DFT results

TiSn₃S₇Se (No. 160); PET-OMat-S (machine-learned potential); ΔEf: -0.56 eV/atom
Sc₄AsSe₃ (No. 65), +1% (001) biaxial strain; r2SCAN meta-GGA; a-axis length: 7.834 Å; lattice parameter b: 11.06 Å; unit-cell parameter c: 3.830 Å; theoretical density: 4.921 g/cc; ⟨dNN⟩: 2.704 Å; shortest Se–neighbor distance in the first coordination shell: 2.741 Å